| formula | space group | functional | result | experiment |
|---|---|---|---|---|
| Ag3(AsF6)I2 | C2/m | r²SCAN+rVV10 shifted to the HSE06 gap | n(0) 1.92; ε∞ 3.69; index of refraction n for 589 nm light 1.98; Δn(λ → ∞) 0.128; birefringence at 589 nm 0.151; Abbe value 21 | - |
| K₄Fe₄(PO₄)₅ | Cc | r²SCAN+U shifted to the HSE06 gap | n(0) 1.74; ε∞ 3.03; index of refraction n for 589 nm light 1.77; Δn(λ → ∞) 0.025; birefringence at 589 nm 0.057; energy at which direct absorption first reaches 1 per micrometre 1.25 eV | - |
| LiAc3Mn2O9 | P-3m1 | r²SCAN+U shifted to the HSE06 gap | n(0) 2.26; ε∞ 5.10; index of refraction n for 589 nm light 2.34; Δn(λ → ∞) 0.009; birefringence at 589 nm 0.011; Abbe value 21 | - |
| Na2HgSiS4 | I-4 | r²SCAN+rVV10 shifted to the HSE06 gap | n(0) 2.15; ε∞ 4.63; index of refraction n for 589 nm light 2.26; Δn(λ → ∞) 0.045; birefringence at 589 nm 0.036; Abbe value 14 | - |
| RbCeSe4 | P4/nbm | r²SCAN+rVV10 shifted to the HSE06 gap | n(0) 2.44; ε∞ 5.94; index of refraction n for 589 nm light 2.78; Δn(λ → ∞) 0.453; birefringence at 589 nm 0.709; energy at which direct absorption first reaches 1 per micrometre 2.20 eV | - |
| SnGeTe₂ | Pnma | r²SCAN+rVV10 shifted to the HSE06 gap | n(0) 3.90; ε∞ 15.2; index of refraction n for 589 nm light 4.94; Δn(λ → ∞) 0.341; birefringence at 589 nm 1.914; energy at which direct absorption first reaches 1 per micrometre 0.99 eV | - |
| ZnO | P6₃mc | r²SCAN shifted to the HSE06 gap | n(0) 1.95; ε∞ 3.81; index of refraction n for 589 nm light 2.07; Δn(λ → ∞) 0.005; birefringence at 589 nm 0.001; energy at which direct absorption first reaches 1 per micrometre 2.47 eV | ZnO (wurtzite, P63mc): electronic permittivity = 3.75; ZnO (zincite, P63mc): refractive index = 2.013 (at 589 nm), size of the birefringence = 0.016 (at 589 nm, natural crystal, 99.63% ZnO) |
| Bi6GaNb3O18 | P1 | r²SCAN shifted to the HSE06 gap | n(0) 2.32; ε∞ 5.37; index of refraction n for 589 nm light 2.40; Δn(λ → ∞) 0.066; birefringence at 589 nm 0.077; Abbe value 24 | - |
| AgMnF4·4H2O | P21/m | r²SCAN+U+rVV10 shifted to the HSE06 gap | n(0) 1.56; ε∞ 2.42; index of refraction n for 589 nm light 1.59; Δn(λ → ∞) 0.072; birefringence at 589 nm 0.106; energy at which direct absorption first reaches 1 per micrometre 2.89 eV | - |
| Cs₃Ca₂CdCl₉ | P3̄m1 | r²SCAN+rVV10 shifted to the HSE06 gap | n(0) 1.69; ε∞ 2.87; index of refraction n for 589 nm light 1.72; Δn(λ → ∞) 0.000; birefringence at 589 nm 0.000; Abbe value 46 | - |
| C₁₆H₉N₃O₂S₂ | P2₁ | r²SCAN+rVV10 shifted to the HSE06 gap | n(0) 2.05; ε∞ 4.20; index of refraction n for 589 nm light 2.40; Δn(λ → ∞) 0.731; birefringence at 589 nm 1.386; energy at which direct absorption first reaches 1 per micrometre 2.22 eV | - |
| TmMo₂O₇F | P2/c | r²SCAN shifted to the HSE06 gap | n(0) 2.04; ε∞ 4.18; index of refraction n for 589 nm light 2.10; Δn(λ → ∞) 0.023; birefringence at 589 nm 0.031; Abbe value 24 | - |